Calculated properties

When monoclinic FeTe4Ti (P2/m) ((100) plane strained biaxially by -1%) is calculated with rVV10, the density of states within about 0.4 eV of the Fermi level is 0.771 states/eV per atom, the largest spin moment on one atom is 1.586 μB, the energy relative to the unstrained cell is 1.231 meV/atom and the mean in-plane stress, positive in tension is -0.706 GPa.

We ran PBEsol on BaCaSn2O6 (Amm2) and found that its lowest optical phonon at the zone centre (negative if imaginary) is -89.51 cm⁻¹, its mean electronic relative permittivity is 4.553 and its long-wavelength refractive index (mean over directions) is 2.134.